Simulation summary

compound; space group; case; functional; remark; result
SiH2I2 on (010)-oriented NiSi with a mixed Ni/Si terminating layer (crystal axes chosen so that b < a < c); -; -; optB88-vdW//rev-vdW-DF2; "the same calculation in rev-vdW-DF2 missed its lab check; some starts fell apart, so it may be short-lived"; "adsorption energy E_ads (negative = bound) -1.18 eV; formation energy (gas-phase references: HI, SiH4, H2) -2.55 eV"
amorphous Si2N2O with 1.7 NH2, 3.4 OH and 3.4 NH per nm²; -; reaction OH* + aniline → NHPh* + H2O, 1.18 nm² cell; HSE06-D3(BJ)//r2SCAN+rVV10; "not checked against measurements; its edge-sharing tetrahedra may be unusually reactive; one patch of a glass that a learned potential made; the slab has a lower form"; "reaction energy from the separated reactants to the adsorbed products -0.51 eV; ΔE, separated reactants → separated products -0.03 eV; desorption energy of the gaseous by-product 0.49 eV"
monoclinic HfO2; -; Cd_Hf defect, charge -2, atom: O with 2 Hf at 1.97 to 2.05 Å and 1 Cd at 2.19 Å, 2.2 Å from the defect; r²SCAN; -; "O Bader charge q (ground state) -1.26 e; change in O Bader charge relative to the perfect crystal 0.03 e"
gas-phase reaction Se(tBu)2 → SeH(tBu) + Me2C=CH2; -; -; transition-state theory on CCSD(T)//PBE0-D3(BJ); not checked against measurements; "common logarithm of the unimolecular rate coefficient in the high-pressure limit (s⁻¹), 200 °C -9.7; common logarithm of the unimolecular rate coefficient in the high-pressure limit (s⁻¹), 300 °C -5.4; common logarithm of the unimolecular rate coefficient in the high-pressure limit (s⁻¹), 400 °C -2.5"
O migration (inward) at Mo3Si(110) (Si termination); -; most weakly bound O adatom at a coverage of 4.4 atoms/nm² (3 per cell), the rest remaining adsorbed, from its most stable surface site to its most stable subsurface site within 2.15 Å of the surface; RPBE + harmonic transition-state theory on rescaled rev-vdW-DF2 geometries and vibrations; "not checked against measurements; the saddle leads to a state with a displaced host atom"; "log₁₀(k/s⁻¹) at 200 °C -7.4; log₁₀(k/s⁻¹) at 300 °C -3.9; log₁₀(k/s⁻¹) at 400 °C -1.4"
gas-phase reaction TiCl3(hfac) → TiCl3 + hfac; -; hfac: hexafluoroacetylacetonato; ωB97M-V//PBE0-D3(BJ); "not checked against measurements; unsure, as CCSD(T) disagrees"; "bond dissociation enthalpy (BDE) at 298 K 338.5 kJ/mol; ΔGr at 298 K and 1 bar 275 kJ/mol; ΔGr at 500 K and 1 bar 230 kJ/mol; ΔGr at 700 K and 1 bar 186 kJ/mol"
AuAl2; #225; gold-on-aluminum-site plus aluminum monovacancy pair; RPBE; the same calculation in r2SCAN missed its lab check on diffusion in compounds; defect formation energy (effective), E_f^eff, for the on-stoichiometry crystal at 300 °C 2.32 eV
CsCl-type RuAl Σ3 (112)[1-10] symmetric tilt boundary with Mo replacing Ru; -; solute coverage of 1.15 nm⁻²; r²SCAN; not checked against measurements; segregation energy at the most favourable site relative to the corresponding bulk RuAl site, negative if bound -0.69 eV